DFT results

Compound & Symmetry & Case & Functional & Result \\
\hline
CuRuTa$_2$ & No. 123 & - & r²SCAN & DOS within ~0.4 eV of E$_F$ 0.815 states/eV per atom \\
BaSrIn$_4$O$_8$ & No. 6 & at 4 GPa & r²SCAN & longest center-to-vertex distance in the O coordination polyhedron 2.275 Å; relative volume change -3.245 % \\